DFT results

formula  theory  result
transformation of surface-bound Ta(CH$_{3}$O)$_{3}$(NH) into surface-bound Ta(CH$_{3}$OH)(CH$_{3}$O)$_{2}$N on the nitrogen-terminated (10-11) face of epsilon-TaN  rev-vdW-DF2  breaking N-H bond distance at the TS 1.41 angstrom; d$_{TS}$(O-H), forming bond 1.15 angstrom; absolute value of the transition-state imaginary frequency, frozen slab 984 1/cm; net Bader charge of the adsorbate at the transition state -0.48 e; ΔE$_{ZPE}$‡ for the forward reaction -0.12 eV
rearrangement of Ti(NH$_{2}$)Br$_{3}$* into Ti(HBr)(NH)Br$_{2}$* on the N/Ti termination of TiN(100)  rev-vdW-DF2  breaking N-H bond distance at the TS 2.51 angstrom; d$_{TS}$(Br-H), forming bond 1.44 angstrom; absolute value of the transition-state imaginary frequency, frozen slab 197 1/cm; net Bader charge of the adsorbate at the transition state -0.55 e; ΔE$_{ZPE}$‡ for the forward reaction -0.19 eV